First-principles data

crystal; symmetry; system; theory; remark; formation enthalpy [eV]; observed
ordered Sn0.375Si0.625; Amm2; neutral v_Si defect (site 1 of 4), 32-atom cell, Si-rich; DFT (PBEsol); -; 1.6; -
Cu; Fm-3m; neutral Cu vacancy, 27-atom cell, from the pure elements; DFT (PBE); -; 1.0; Cu (Fm-3m): vacancy formation energy 1.17 eV (formation entropy assumed 1.5k, dilatometry and X-ray diffraction)
ordered Mg0.5Zn0.5O; R-3m; neutral H_i defect, 28-atom cell, from the pure elements; PET-OMat-S (machine-learned potential); -; 2.6; -
AsBrNaY; P4/mmm; neutral Y_i defect, 32-atom cell, from the pure elements; MACE-MPA-0 (machine-learned potential); -; 1.7; -
Ti2Pt2GeSi; R3m; neutral Ge vacancy, 24-atom cell, from the pure elements; DFT (r2SCAN); -; 3.9; -
GePd6Si2; P3; neutral v_Pd defect (4-fold site), 27-atom cell, from the pure elements; DFT (r2SCAN); doubtful: it includes the strain energy of another functional's geometry; 1.4; -
InSb; P3m1; neutral In_Sb defect, 36-atom cell, In-rich; DFT (PBE); -; 1.0; -
InN3ScY; Imm2; neutral Sc_Y defect, 30-atom cell, from the pure elements; DFT (PBEsol); -; -0.3; -
211 MAX phase AlCNb2; -; neutral v_Nb defect, 32-atom cell, from the pure elements; vdW-DF-cx; doubtful: it includes the strain energy of another functional's geometry; 4.3; -
GeSSb2Te3; -; neutral Sb_S defect in a sheet, 28-atom cell, from the pure elements; MACE-MPA-0 (machine-learned potential); -; 0.9; -
Ti3Ta3C4N2; P4mm; neutral C vacancy (site 3 of 4), 48-atom cell, from the pure elements; DFT (PBE); -; 0.9; -
rock-salt BaSe; Fm-3m; neutral Se vacancy, 32-atom cell, Ba-rich; DFT (PBEsol); -; 0.1; -
ordered Cd0.75Mg0.25S0.5Se0.5; Cmm2; neutral Cd_i defect, 32-atom cell, from the pure elements; DFT (LDA); doubtful: it includes the strain energy of another functional's geometry; 2.1; -
AlCTi2 MAX phase; P63/mmc; neutral v_Al defect, 32-atom cell, from the pure elements; SCAN; doubtful: it includes the strain energy of another functional's geometry; 3.2; -
ordered NaTa0.5Nb0.5O3; C2; neutral v_Na defect (site 2 of 2), 30-atom cell, from the pure elements; DFT (PBEsol); -; 4.6; -
Au3AgIn; P3m1; neutral In-on-Au antisite (next to 3 Ag, 6 Au and 2 In), 30-atom cell, from the pure elements; PET-OMAD-S (machine-learned potential); -; -0.1; -